Calculated properties

The N(i)-H(i) complex in 4H-SiC (P63mc) (4H polytype, charge 0, Cs symmetry, local vibrational mode: the 3rd highest of 8, mainly a stretch of C-N) was studied in r2SCAN meta-GGA, where its harmonic frequency equals 1292 cm⁻¹, its harmonic frequency ω with nitrogen-15 substituted for the defect's nitrogen-14 atom equals 1271 cm⁻¹ and its harmonic LVM frequency ω with ¹³C instead of ¹²C at one C neighbor 1.09 Å from the defect H atom equals 1268 cm⁻¹.
Within DFT (PBEsol), the band of the C-H stretch of CH2 bonded to C and N (the higher in wavenumber of 2 such; one mode per cell) at the reacting site after the step Si-H* + Hf(NEtMe)4 → Si-NEtMe* + HfH(NEtMe)3 on (2×1)-reconstructed Si(100) surface with each dimer atom capped by a single H (supercell cross-section 1.2 nm²) (remark: the product may have lower forms) is found to have a harmonic vibrational frequency of 2917 cm⁻¹.
gaseous TaFCl⁻ (triplet, anion of: chlorofluorotantalum) was studied in ωB97X-D3(BJ) (remark: a ground state's spin is unsure), where its harm. freq. (mode 1/4, ascending) equals 69 cm⁻¹, its harm. freq. (mode 2/4, ascending) equals 72 cm⁻¹, its harm. freq. (mode 3/4, ascending) equals 324 cm⁻¹ and its harm. freq. (mode 4/4, ascending) equals 599 cm⁻¹.
B on Al's site next to interstitial H in wurtzite AlN (P63mc) (charge -1, Cs symmetry, local vibrational mode: the 5th highest of 5, mostly of atoms other than the defect's H and B, in a phonon gap) was studied in r2SCAN meta-GGA (remark: its lab check passed, but had no case like this), where its harmonic frequency equals 592 cm⁻¹.
Within PBEsol at r2SCAN's lattice, the Si(Y)-Al(Y) complex in cubic Y2O3 (charge -1, C1 symmetry, local vibrational mode: the highest of 5 found about its light atoms) (remark: its lab check passed, but had no case like this; the structure may be metastable in r2SCAN) is found to have a harmonic frequency of 676 cm⁻¹.
The band of the bend of OH bonded to Si (mixed with the Si-O stretch of OH bonded to Si; motion of the slab's own bonds; the lower in wavenumber of 2 such; one mode per cell) at the reacting site before the step O-H* + Si(nPr)Cl3 → O-Si(nPr)Cl2* + HCl on amorphous SiO2 surface model (OH coverage = 4.1 nm⁻²) (supercell cross-section 1.5 nm²) was studied in DFT (PBEsol) (remark: such values missed their lab check in r2SCAN+rVV10; one small patch, and a learned potential made the glass; less sure, as it couples to atoms that were held), where its harmonic vibrational frequency equals 812 cm⁻¹.
The band of the Si-N stretch of NH2 bonded to Si (mixed with the motion of the slab's own bonds; one mode per cell) at the reacting site before the step N-H* + Si(nPr)Cl3 → N-Si(nPr)Cl2* + HCl on β-Si3N4(0001) with 6.0 NH2/nm² and 6.0 NH/nm² (supercell cross-section 1.5 nm²) was studied in r2SCAN+rVV10 (remark: such values missed their lab check in r2SCAN+rVV10), where its harmonic vibrational frequency equals 839 cm⁻¹ and its harmonic wavenumber with deuterium substituted for hydrogen equals 798 cm⁻¹.
Within RPBE at r2SCAN's lattice, the Hf(Al)-C(O) complex in α-Al2O3 (R-3c) (charge +1, C1 symmetry, local vibrational mode: the only one) (remark: its lab check passed, but had no case like this; may lie within the host's longitudinal optical band) is found to have a harmonic frequency of 916 cm⁻¹.
Within RPBE at r2SCAN's lattice, the H(i)-Mn(Ga) complex in GaN (charge 0, C3v symmetry, local vibrational mode: the 2nd highest of 3, a bend or wag of H across its bond to N, 2-fold degenerate) (remark: may lie within the host's longitudinal optical band) is found to have a harmonic frequency of 746 cm⁻¹.
The band of the O-H stretch of hydrogen-bonded OH bonded to Ta (one mode per cell) on amorphous Ta2O5 surface model (OH coverage = 4.7 nm⁻²) (supercell cross-section 1.3 nm²) was studied in r2SCAN+rVV10 (remark: such values missed their lab check in r2SCAN+rVV10; one small patch, and a learned potential made the glass), where its harmonic vibrational frequency equals 3485 cm⁻¹ and its harmonic wavenumber with deuterium substituted for hydrogen equals 2539 cm⁻¹.
gaseous HCO⁺ (singlet, cation of: formyl radical) was studied in ωB97X-D3(BJ), where its harm. freq. (mode 1/4, ascending) equals 880 cm⁻¹, its harm. freq. (mode 2/4, ascending) equals 880 cm⁻¹, its harm. freq. (mode 3/4, ascending) equals 2294 cm⁻¹ and its harm. freq. (mode 4/4, ascending) equals 3230 cm⁻¹.
An O(Ge) center in Ge (at the measured lattice, charge 0, C2v symmetry, local vibrational mode: the highest of 2, an asymmetric Ge-O-Ge stretch) was studied in RPBE, where its harmonic vibrational frequency (64-site supercell, single k-point) equals 509 cm⁻¹.